| Compound | System | Theory | Remark | Zn 1s binding energy shift in the initial-state approximation, relative to the Zn mean in the pristine film [eV] | Defect-induced initial-state shift in the Zn 1s binding energy of the same atom [eV] |
|---|---|---|---|---|---|
| low-density amorphous InGaZnO₄ (4.75 g/cm³) | Zn atom (bonded to 4 O; 2.35 Å from the defect) at interstitial H (charge +1; as a hydroxyl; nearest metals Ga at 2.2 Å, Zn at 2.3 Å, Zn at 2.4 Å, In at 3.1 Å and Ga at 3.1 Å) | DFT-r2SCAN | not checked against measurements; a learned potential made the glass; includes a lasting rearrangement of the glass; without the cell's charged background, about 0.2 eV higher per unit of positive charge; with the core hole its sign may differ | 0.32 | 0.24 |